First-principles data

According to r2SCAN, a Zn atom (neighbours O at 1.90, 1.90 and 1.92 Å; nearest metal Zn at 2.91 Å; 2.17 Å from the defect) at an O vacancy (charge +2; the missing O was bonded to 2 In and 2 Zn; nearest metals In at 1.8 Å, Zn at 2.2 Å, Zn at 2.5 Å, In at 2.9 Å and Zn at 3.2 Å) in amorphous indium-zinc oxide (1:5 In:Zn) (remark: not checked against measurements; a learned potential made the glass; without the cell's charged background, about 0.2 eV higher per unit of positive charge; with the core hole its sign may differ) has an initial-state Zn 1s binding-energy shift (relative to its element's mean in the defect-free film) of 1.05 eV and an initial-state Zn 1s binding-energy shift (relative to the same atom without the defect) of 1.03 eV.
According to ωB97M-V/SMD//B3LYP-D4, the aqueous TiF3-OTi(OH)3 + HF + H3O⁺ reaction (Ti–O cleavage, TiO2 cluster model) (3 further explicit waters, etchant at 1 mol/L, its parts already together, a path on which the metal first binds the new group) (remark: this method missed its lab check; the metal has fewer neighbors than in many solids, so may react far more easily than its film; the metal may hold too few waters; ωB97M-V's barriers on metals are below measured ones; forms with a further bridge, which can be much lower, were left out) has a gas-phase electronic part of the Gibbs energy barrier at 25 °C of 65.9 kJ/mol, a continuum solvation part of the Gibbs energy barrier at 25 °C of -12.3 kJ/mol, a zero-point part of the Gibbs energy barrier at 25 °C of -7.6 kJ/mol, a thermal enthalpy part of the Gibbs energy barrier at 25 °C of 1.5 kJ/mol and an entropic (-TΔS) part of the Gibbs energy barrier at 25 °C of -5.6 kJ/mol.
According to r2SCAN+rVV10, wurtzite AlN with Y on 16.7% of the cation sites ((0001) film at +2% biaxial strain, one quasi-random Al40Y8N48 cell, uniform polarization reversal through the layered hexagonal structure) (remark: this method missed its lab check; real films switch at far lower fields) has an intrinsic coercive field from the path's steepest slope (forward) of 25.6 MV/cm and an intrinsic coercive field from the path's steepest slope (backward) of 25.6 MV/cm.
According to r2SCAN, MoSi2 (space group I4/mmm, no. 139) (C11b structure, in tension along [101], other stresses relaxed) (remark: past the first instability in r2SCAN) has a distance between the Mo-Si neighbours that the load stretches most (at 12.5% tensile strain) of 2.963 Å, a distance between the Mo-Si neighbours that the load stretches most (at 15% tensile strain) of 3.052 Å and a distance between the Mo-Si neighbours that the load stretches most (at 17.5% tensile strain) of 3.143 Å.